Simulation summary

When Na3NiSn3O8 (R-3m) is calculated with DFT-HSE06, the highest Ni on-site moment magnitude within atom-centered spheres is 1.71 μB.
When Ti3NbO8 (P2/m) is calculated with DFT-HSE06, the highest Ti on-site moment magnitude within atom-centered spheres is 0.19 μB.
We ran DFT-HSE06 on K3MnF6 (P2_1/c) and found that its highest Mn on-site moment magnitude within atom-centered spheres is 3.30 μB.
When Co(OH)2 (C2/m) is calculated with DFT-HSE06, the highest Co on-site moment magnitude within atom-centered spheres is 2.65 μB.
When Y2TiVO6 (P21/c) is calculated with DFT-HSE06, the highest V on-site moment magnitude within atom-centered spheres is 2.12 μB.
We ran DFT-HSE06 on Fr2NaMoF6 (Fm-3m) and found that its highest Mo on-site moment magnitude within atom-centered spheres is 1.77 μB.
When LaCoB5O10 (P2_1/c) is calculated with DFT-HSE06, the highest Co on-site moment magnitude within atom-centered spheres is 2.65 μB.
When BaLaFeO4 (I4mm) is calculated with DFT-HSE06, the highest Fe on-site moment magnitude within atom-centered spheres is 3.94 μB and the highest O on-site moment magnitude within atom-centered spheres is 0.12 μB.